DFT results

Task: estimate the r2SCAN+rVV10 result for the reaction BuSH → SBu* + H* (by S-H scission, opening one of the surface's Si-O bonds; BuSH = butanethiol) on amorphous SiO2 with a surface F density of 4.1 nm⁻² (1.45 nm² cell) (remark: this method missed its lab check on barriers; an unconfirmed saddle; one patch of a glass that a learned potential made; the slab has a lower form).
Answer: activation barrier from the adsorbed state 1.65 eV and ETS relative to the separated reactants 0.99 eV

Task: estimate the B2GP-PLYP-D3(BJ)//ωB97X-D3(BJ) result for the gas-phase electron-impact dissociative ionization (SiCl3)2O + e⁻ → SiCl3OSiCl2⁺ (rearranged) + Cl + 2e⁻ (parent molecule: hexachlorodisiloxane) (remark: not checked against measurements).
Answer: 0 K thermochemical threshold energy 11.90 eV

Q: What does vdW-DF2 give for atomic H adsorbed on bare Pt(111) (coverage 0.94 per nm²)?
A: The shortest bond from adsorbate H to surface Pt is 1.90 angstrom.

Q: What does r2SCAN+rVV10 give for AlEt3 adsorbed on amorphous Al2O3 with 7.2 F per nm² (coverage 0.90 per nm², intact) (remark: not checked against measurements; partly dissociated, with a bond stretched by over 18%; one small patch, and a learned potential made the glass; counts from the monomer, though the vapour can be largely dimers; the surface is metastable, as it has a lower form; a bond of the surface opens)?
A: The binding energy to the surface (negative if bound) is -1.69 eV.

Q: What does ωB97M(2)//PBE0-D3(BJ) give for the gas-phase reaction Al(C2H5)Br2 → AlHBr2 + C2H4 (remark: the same calculation in ωB97M-V missed its lab check)?
A: The molar reaction enthalpy at 298 K is 130.9 kJ mol⁻¹.

Q: What does HSE06 on r2SCAN geometries give for an O atom (bonded to 1 In and 2 Ga; 3.20 Å from the defect) at an O vacancy (charge 0; the missing O was bonded to 1 In and 3 Zn; nearest metals Zn at 1.6 Å, Zn at 1.8 Å, In at 1.9 Å, Zn at 2.5 Å and Ga at 3.3 Å) in glassy InGaZnO4 (remark: such values missed their lab check; a learned potential made the glass)?
A: The ¹⁷O quadrupolar coupling constant C_Q is 4.55 MHz.

Q: What does LC-ωPBE-D3(BJ)/SMD//B3LYP-D4 with no outer waters give for the aqueous conversion of [TaOF3(OH)(H2O)]⁻ (distorted octahedral, singlet) to [TaF3(OH)3]⁻ (octahedral, singlet) (balanced by liquid water) (remark: not checked against measurements)?
A: The standard Gibbs free energy change at 25 °C is -6.7 kJ mol⁻¹.

Q: What does DFT-r2SCAN give for Re at the Σ13 symmetric tilt grain boundary of bcc Mo with boundary plane (510) and tilt axis [001] (substituting on the most compressed Mo site, one solute atom per 0.76 nm²) (remark: this method missed its lab check)?
A: The E_seg relative to a substitutional site in bulk Mo (negative if bound) is -0.24 eV.

Task: estimate the DFT-r2SCAN result for Ru substituting for Si in 3C-SiC (in its lowest form at each charge) (remark: not checked against measurements).
Answer: donor level (0/+) above Ev 0.54 eV, pressure derivative of the (+1/0) level position above the valence-band maximum 5 meV/GPa and linear pressure coefficient of E_CBM − ε(+1/0) -7 meV/GPa

Q: What does r2SCAN-D4//rev-vdW-DF2 give for solid Zn4(C4H10NO)3(OMe)(Me)4 (C4H10NO has SMILES CCN([O-])CC) (molecular crystal, space group R3, 1 formula unit per primitive cell) (remark: the same calculation in rev-vdW-DF2 missed its lab check on differences between like compounds; melting and decomposition are ignored; this method overstates metal-organics' vapor pressures, on average over tenfold)?
A: The decadic logarithm of the saturation pressure p_sat in Pa at 25 °C is -3.9, the decadic logarithm of the saturation pressure p_sat in Pa at 150 °C is 2.5, the decadic logarithm of the saturation pressure p_sat in Pa at 200 °C is 4.1, the decadic logarithm of the saturation pressure p_sat in Pa at 250 °C is 5.4 and the T_sub at a vapor pressure of 1 Torr is 412 K.

Task: estimate the r2SCAN+rVV10//rev-vdW-DF2 result for the reaction Ru(dmpd)* → Ru(CH3C(CH)CHC(CH2)CH3)* + H* on Ru(0001) (dmpd: 2,4-dimethylpentadienyl) (remark: this method puts whole depositions too far uphill).
Answer: ΔE of reaction with adsorbates at infinite separation -0.34 eV

Task: estimate the DFT-r2SCAN result for an Co atom inserted into amorphous Si2N2O (charge +2, Fermi level at mid-gap, mean over cells' lowest sites) (remark: not checked against measurements; a learned potential made the glass; the guest binds to a flaw of the glass in some cells; the glass settled further in some cells).
Answer: solution energy referenced to bulk Co 3.50 eV and solution energy referenced to the isolated Co atom -1.13 eV

Task: estimate the LAK on r2SCAN geometries result for an O atom (bonded to 4 In; 2.55 Å from the defect) at interstitial H (charge -1; as a hydroxyl; nearest metals In at 2.6 Å, Ga at 2.6 Å, In at 2.8 Å, In at 2.8 Å and In at 3.1 Å) in amorphous In-Ga oxide (In:Ga = 3:1) (remark: such values missed their lab check; a learned potential made the glass; it may ionize in a larger cell; metals trap two of the electrons, and in HSE06 such forms are almost never as stable as charge +1; includes a lasting rearrangement of the glass).
Answer: ¹⁷O quadrupolar coupling constant C_Q 2.21 MHz

Task: estimate the B3LYP-D4/C-PCM result for the Si(OH)2F-OSi(OH)3 cluster model of SiO2 at the second transition state of silicon–oxygen bond scission by H2PO4⁻ in aqueous medium (3 further explicit waters, etchant at 1 mol/L, associative path; at this point: Si-O breaks and H transfer).
Answer: Si–O distance to the leaving group 1.916 angstrom and imaginary frequency (absolute value) 438 1/cm

Task: estimate the r2SCAN+rVV10 result for HfO2, polar orthorhombic Pca21 structure, O sublattice 3.12% vacant with no charge compensation ((111) film at +2% biaxial strain, Hf32O62 cell).
Answer: average transverse effective charge Z*T of Hf 5.13 e and average transverse effective charge Z*T of O -2.65 e

Task: estimate the B2GP-PLYP-D3(BJ)//ωB97X-D3(BJ) result for dissociative electron attachment to gas-phase LaH2(OH) yielding H⁻ and LaH(OH) (remark: not checked against measurements).
Answer: 0 K thermochemical threshold energy 2.23 eV

Task: estimate the B2GP-PLYP-D3(BJ)//ωB97X-D3(BJ) result for the gas-phase dissociation GeMe2Br2 → GeMe2Br + Br (remark: not checked against measurements).
Answer: bond strength (BDE, 0 K) 3.64 eV

Task: estimate the transition-state theory on optB88-vdW//r2SCAN+rVV10 result for the reaction Cl* + SiH3Me → H* + SiH2MeCl (SiH3Me = methylsilane) on silicon (100) surface, 2×1 dimer reconstruction, with one chlorine atom on each dimer atom (1.18 nm² cell, gas at 10 Pa) (remark: r2SCAN+rVV10 missed its lab check on sticking probabilities).
Answer: common logarithm of the net per-site reaction rate in s⁻¹ at 150 °C, competition from other reactions ignored -14.1, common logarithm of the net per-site reaction rate in s⁻¹ at 250 °C, competition from other reactions ignored -11.3, common logarithm of the net per-site reaction rate in s⁻¹ at 350 °C, competition from other reactions ignored -9.3 and common logarithm of the net per-site reaction rate in s⁻¹ at 450 °C, competition from other reactions ignored -7.9

Task: estimate the B2GP-PLYP-D3(BJ)//ωB97X-D3(BJ) result for the gas-phase dissociation SiMe2(iPr) → SiMe(iPr) + CH3 (remark: not checked against measurements).
Answer: bond strength (BDE, 0 K) 2.71 eV

Q: What does ωB97X-D3(BJ) give for gaseous BMe2(OMe)⁺ (doublet, cation of: methoxydimethylborane)?
A: The Hirshfeld charge of the boron atom is 0.34 e, the least positive Hirshfeld group charge among the methyl ligands is 0.19 e, the most positive Hirshfeld partial charge among the CH3 ligands is 0.28 e, the Hirshfeld charge of the OMe group is 0.19 e, the net Hirshfeld spin population at the B site is 0.15 and the lowest methyl ligand spin population (Hirshfeld) is 0.23.

Task: estimate the rev-vdW-DF2 result for an ordered monolayer of the alkyne C8H6 (R-C≡CH → RCC* + ½ H2, R = phenyl) on unmodified copper (111) (3.64 molecules per nm², 1 per cell) (remark: not checked against measurements).
Answer: reaction energy per molecule relative to the uncoated surface and gas-phase molecules (negative = favorable) -1.04 eV, reaction energy per unit area relative to the uncoated surface and gas-phase molecules (negative = favorable) -3.8 eV/nm² and work function of the unfunctionalized surface 5.07 eV

Task: estimate the rev-vdW-DF2 result for Al(Me-amd)Cl2 adsorbed on Al-terminated θ-CuAl2(001) (Me-amd: N,N'-dimethylacetamidinate).
Answer: r(C–C) within the adsorbate 1.52 angstrom and d_max(Al-Cl) within the adsorbate 2.51 angstrom

Q: What does PBEsol + defect scattering theory give for off-center C on Rh's site in Rh2Si [Pnma] (the 4c Rh site whose nearest neighbor is Si at 2.39 Å) (remark: not checked against measurements; a host atom left its site as it relaxed)?
A: The average residual resistivity per at.% over crystal directions, dilute limit is 82.7 μΩ cm per at.%.

Q: What does r2SCAN+rVV10 give for restructured pre-fluorinated wurtzite ZnO(10-10) carrying F, following adsorption of 3.0 HF nm⁻² (1.34 nm² cell) (remark: a rebuilt layer, which a real surface needn't reach)?
A: The Q_Bader (mean, before modification) of surface Zn that ends up bonded to 1 added F is 1.33 e, the post-modification mean Bader charge of surface Zn bound to 1 added F is 1.40 e, the average intact back-bond distance to F and O prior to modification, for surface Zn subsequently coordinated by 1 added F is 1.977 angstrom and the mean bond distance ⟨r⟩ after surface treatment for the surviving backbonds to F and O of a surface Zn atom with 1 newly attached F is 1.988 angstrom.